Calculated properties

| crystal | case | functional | breaking O-H bond distance at the TS [Å] | length of the forming O-H bond in the transition state [Å] | absolute value of the transition-state imaginary frequency, frozen slab [cm⁻¹] | net Bader charge of the adsorbate at the transition state [e] | zero-point energy correction to the forward activation energy [eV] |
|---|---|---|---|---|---|---|---|
| Langmuir-Hinshelwood step hfac* + H2O* → Hhfac* + OH* on Rh(100) | Hhfac: hexafluoroacetylacetone (enol), hfac: hexafluoroacetylacetonate | rev-vdW-DF2 | 1.51 | 1.06 | 122 | -1.13 | -0.01 |